1. InGa2N2Sb (Cm), neutral Sb-site vacancy, relative to the pure elements, supercell of 30 atoms: PET-OMat-S (machine-learned potential) ΔEf -0.4 eV
2. ordered Ge0.25Si0.75O2 (Immm), neutral Si-site vacancy (site 1 of 2), relative to the pure elements, supercell of 36 atoms: MACE-MPA-0 (machine-learned potential) ΔEf 13.2 eV
3. Si9Ge3N16 (P1), neutral N vacancy (site 6 of 16), 28-atom cell, from the pure elements: DFT (LDA) (remark: doubtful) ΔEf 4.7 eV
4. WMoS3Te (Imm2), neutral W-on-Mo antisite (site 2 of 2), 24-atom cell, from the pure elements: PBE+D3(BJ) ΔEf 0.2 eV